We ran PBE+D3(BJ) on Hf4 S3 Se1 Te4 (P3m1, #156) and found that its energy of formation is -1.2 eV per atom.

When Ge3 Pb1 Si2 (Imm2, #44) is calculated with PET-OMat-S (machine-learned potential), the volume is 25 Å³ per atom.